Simulation summary

When a Kᵢ center in GaP is calculated with HSE, the shortest K–Ga bond length, q = +1 is 2.60 Å.